Computed values

## NbPtCu, (11-20) film, about 9 Å thick
DFT (LDA) results
work function: 5.0 eV

## LiTi3Co8Si4 [Pm-3m, #221]
DFT-PBEsol results
volume: 11 Å³ per atom

## BiSbS2I2 [Pmn21], sheet, 2 layers
r2SCAN+D3(BJ) results
electron affinity: 3.9 eV

## K2NaIrH6 [Fm-3m], (110) surface, 8.5 Å film
HISS results
theoretical smallest direct gap: 3.590 eV

## MgZn3Se3Te [P3m1, #156], (11-20) surface plane, t_film = 8.2 Å
DFT (r2SCAN) results
ionization energy: 5.8 eV

## Co2BiO6 [P-31m, #162], (11-20) surface plane, t_film = 7.3 Å
DFT (LDA) results
magnetic moment: 0.4 μB per atom

## ZrTiNbN3 [I4mm, #107], (1 1 0) surface plane, t_film = 4.4 Å
DFT (r2SCAN) results
mean distance to the nearest neighbour: 2.114 Å
distance between the film's outermost nuclei: 2.545 Å
shortest distance between two atoms: 2.071 Å

## CaPdBN [P4/nmm, #129], (1 0 0) surface plane, t_film = 9.3 Å
r2SCAN+SOC results
remark: doubtful: the gap is so narrow that the bands may be crossed or inverted
theoretical band gap: 0.1 eV

## Na2Tl6TeBr7 [Cm, #8], intermediate pair configuration
hybrid DFT (HSE06) results
remark: doubtful
theoretical widest gap near the Fermi level: 1.411 eV

## Rh5Si3 [Pbam, #55], (0 1 0) surface plane, t_film = 5.1 Å
DFT (LDA) results
work function: 4.3 eV

## Rh3Pd [P4/mmm, #123], (1 1 0) surface plane, t_film = 7.6 Å
GAM results
remark: doubtful: it includes the strain energy of another functional's geometry
surface energy: 2.0 J/m²

## BaSrGa4O8 [Imm2, #44], neutral copper interstitial, pure-element reservoirs, 28-atom supercell
PBEsol+D3(BJ) results
remark: doubtful: it includes the strain energy of another functional's geometry
formation energy: 2.5 eV

## Cu8As [I4/mmm, #139], (1 1 0) surface plane, t_film = 10.8 Å
DFT-PBEsol results
work function: 4.7 eV

## Co7Ni [Fm-3m]
PBEsol+DMFT results
largest lasting moment of a d shell in the paramagnet: 0.732 μB
largest instantaneous moment of a d shell: 1.601 μB
mass enhancement of the quasiparticles: 2.171

## CsAsS3 [Immm, #71]
hybrid DFT (HSE06) results
bulk modulus: 7 GPa

## Mg4In5Ga, (001) film, about 14 Å thick (on the ordered crystal's own axes), with Hg for the outermost In
hybrid DFT (HSE06) results
theoretical band gap: 0.0 eV

## Hf3Ti3C2N4 [P3m1, #156], niobium on the hafnium site (site 2 of 3), 1 in every 12 substituted
DFT (r2SCAN) results
density of states within about 0.4 eV of the Fermi level: 0.304 states/eV per atom

## LaRuIn4, (001) film, about 15 Å thick (on the ordered crystal's own axes), with Ga for the outermost In
optB88-vdW results
remark: doubtful: the average over energy may be far from the value at the Fermi level itself, and can even change the other way
density of states within about 0.2 eV of the Fermi level: 0.540 states/eV per atom

## Co2C [Pnnm, #58], (1 1 0) surface plane, t_film = 12.2 Å
BEEF-vdW results
magnetic moment: 0.2 μB per atom

## BaSrZn2O4 [Amm2, #38]
DFT-PBEsol results
remark: doubtful: the cell and its end members may not have kept one structure
energy of mixing from BaZnO2 and SrZnO2 in the Cmcm structure: 8.354 meV/atom

## La2Se3 [R-3c], (0001) surface, 6.5 Å film
hybrid DFT (HSE06) results
ionization energy: 4.8 eV

## PdAuAg6 [P-6m2, #187], neutral gold-on-silver antisite defect (site 1 of 2), pure-element reservoirs, 24-atom supercell
hybrid DFT (HSE06) results
remark: doubtful: it includes the strain energy of another functional's geometry
formation energy: -0.1 eV

## Mg6S5Te [C222, #21]
DFT (r2SCAN) results
remark: doubtful
hole mass (harmonic mean over directions): 1.088 m_e

## cubic perovskite SrFeO3 [Pm-3m]
r2SCAN+rVV10 results
density of states within about 0.4 eV of the Fermi level: 0.165 states/eV per atom
spin polarisation near the Fermi level: 11.14 %
largest spin moment on one atom: 3.290 μB
experiment: ordered moment = 2.7 μB (cubic perovskite, for Fe, spiral order, near-stoichiometric oxygen)